First-principles data

* SiGeAs$_2$O [P2$_1$, No. 4]: SevenNet-l3i5 (machine-learned potential) (remark: doubtful: it relaxed to a cell whose proportions differ from the given one's by over 8%; without LO-TO splitting) top zone-centre optical mode 799 cm^-1
* KLaRu$_2$O$_6$ [P4/mmm, No. 123]: SevenNet-l3i5 (machine-learned potential) (remark: without LO-TO splitting) top zone-centre optical mode 583 cm^-1